First-principles data

At the HSE06 level, MgHfN2 (R-3m) (at 7.5 GPa) shows a calculated minimum direct band gap of 3.464 eV.

At the LMBJ level, ScAcTeO6 (No. 149) (uniaxial strain ε = -2% along [0001]) shows a calculated minimum direct band gap of 5.134 eV.

According to r2SCAN, CrHf4 (No. 87) has an electronic DOS in a window of about ±0.2 eV centered on the Fermi energy of 1.150 states/eV per atom, a polycrystalline shear modulus in the Voigt-Reuss-Hill approximation of 32.57 GPa, an E_Hill of 88.96 GPa, an elastic constant C11 of 141.5 GPa, an elastic constant C12 of 100.9 GPa and an elastic constant C13 of 73.84 GPa.

At the PET-OMat-S (machine-learned potential) level, Au2BaBAs (No. 107) shows an incompressibility of 54 GPa.